Compound	Space group	Method	Bulk modulus B [GPa]
Hf₄BN	#65	DFT (PBEsol)	174
YScAlN₃	#156	DFT (PBEsol)	203
LiPtIn₂	#225	DFT (PBEsol)	99
Na2Mg2AsSb	P4mm	PET-MAD-S 1.6 (machine-learned potential)	33
Ti2RhAl5	Cmmm	DFT (PBEsol)	133
Cu2CdSnS2Se2	Fmm2	DFT (PBEsol)	68
H₂AlI₅	#1	PET-OMat-S+D3(BJ) (machine-learned potential)	8
LaAuGa₂	#166	hybrid DFT (HSE06)	79
Cu₂GaAlS₃Se	#1	PET-MAD-S 1.6 (machine-learned potential)	75
NbPdZn₂	#123	PET-OMat-S (machine-learned potential)	139
Ca₂MgY	#99	PET-OMAD-S (machine-learned potential)	25
InAlB₂P₄	#6	PET-OMat-S (machine-learned potential)	91